{"formula": "C13H7CdNO5", "sg": "P-1", "xc": "r2SCAN+rVV10", "24 component of the elastic stiffness tensor in Voigt notation [GPa]": -25.1, "25 component of the elastic stiffness tensor in Voigt notation [GPa]": 18.3, "26 component of the elastic stiffness tensor in Voigt notation [GPa]": -18.8, "34 component of the elastic stiffness tensor in Voigt notation [GPa]": -23.0, "35 component of the elastic stiffness tensor in Voigt notation [GPa]": 11.4, "36 component of the elastic stiffness tensor in Voigt notation [GPa]": -17.2}
{"formula": "orthorhombic CsBeAsO4", "sg": "#33", "xc": "r²SCAN", "44 component of the elastic stiffness tensor in Voigt notation [GPa]": 46.5, "55 component of the elastic stiffness tensor in Voigt notation [GPa]": 24.6, "66 component of the elastic stiffness tensor in Voigt notation [GPa]": 42.3}